## monoclinic Co16NiFe in C2/m
DFT-HSE06 results
total magnetic moment per atom: 1.89 μ_B/atom